DFT results

rSCAN gives neutral titanium on the lanthanum site in NaLaTi2O6 (R3, #146) (40-atom supercell, referenced to the pure elements) (remark: doubtful: it includes the strain energy of another functional's geometry) a formation energy E_f of 3.37 eV.